First-principles data

Nb2CAs MAX phase (P63/mmc), (10-10) face
functional: r2SCAN meta-GGA
remark: on (10−10), O next to Nb, H to As
activation barrier Ea for H2O(ads) dissociation calculated with the r2SCAN functional: 0.80 eV
adsorption energy ΔE_ads of H2O dissociated into neighboring fragments, calculated with r2SCAN: -0.99 eV
transition-state energy ETS for dissociative adsorption of H2O (r²SCAN): -0.114 eV

BiAlTeCl4 (I-4)
functional: r2SCAN meta-GGA
ρ: 3.76 g cm⁻³
energy above the convex hull of competing phases: -10 meV per atom
atomization energy per atom: 3.22 eV per atom

Hg2CdTe2S (Cmc21), interstitial Zn
functional: the study of a defect (r2SCAN+rVV10, against HSE06's band edges)
ΔEf of the defect at midgap under optimal growth conditions for its formation: 1.03 eV
energy to form the interstitial from its elemental reservoir at a mid-gap Fermi level: -0.06 eV

Ti5Sn3 (Pnma), (010) face
functional: r2SCAN+rVV10
work function Φ: 4.68 eV

Bi16Sc15NbO48 (P1)
functional: r2SCAN meta-GGA
bulk modulus K: 85 GPa

Zr5BN4 (I4/m), dilute Ru solute
functional: r2SCAN meta-GGA
ruthenium heat of solution: 3.00 eV
solution enthalpy ΔH_sol of Ru at the solid solubility limit: 4.09 eV
lattice volume change per dissolved ruthenium atom: 10.4 Å3

Nb5AlSn2 (I4/mcm)
functional: r2SCAN meta-GGA
elastic shear modulus: 82 GPa
Young's modulus (Y): 211 GPa

Mg16Sn8Ge8AsP31 (P1), (01-2) surface
functional: r2SCAN meta-GGA
remark: may be polar
γ_surf: 0.91 J/m²

ZnSbBr (Cmcm)
functional: rev-vdW-DF2
calculated energy gap: 0.39 eV

Nb2TcOs (Fm-3m), (211) surface
functional: r2SCAN meta-GGA
work function Φ: 3.98 eV

NbXe8I7F56 (I4)
functional: r2SCAN+rVV10
calculated energy gap: 3.50 eV

SrHfP2 (R-3m)
functional: r2SCAN meta-GGA
total magnetic moment per atom: 0.00 μB per atom